Calculated properties

With DFT (PBEsol), we obtain for a neutral missing gallium atom (4-fold site) in Ca2Ir4ZnGa3 (P-4m2, tetragonal) (30-atom simulation cell) a mean outward shift of the defect site's first shell of neighbours of -0.779 Å and a largest shift of a host atom of 0.788 Å. With PET-OMat-S (machine-learned potential), we obtain for Ti5Sb3(101) (I4/mcm, tetragonal) (film 7.2 angstroms in thickness) a surface energy of 1.0 J/m2. With HSE06 hybrid DFT, we obtain for CaCo2As2 (P4/nmm, tetragonal) a calculated band gap of 0.0 eV. With HSE06 hybrid DFT, we obtain for W6Mo(100) (Fmmm, orthorhombic) (film 7.9 angstroms in thickness) a work function of 4.3 eV.